Within GGA-PBEsol, Cu1 Pt1 Zn2 (space group Cmmm) is found to have a resistivity at 300 K of 7.3 μΩ cm.

HfWS2Te2 (space group P3m1) was studied in HSE (remark: doubtful: it includes the strain energy of another functional's geometry), where its energy of formation equals -0.72 eV per atom.